Mg12RhIn3 (space group P4/mmm), Ga substituting for In (site 2 of 2), 1 in 6 by DFT-r2SCAN => density of states within about 0.4 eV of the Fermi level 0.406 states/eV per atom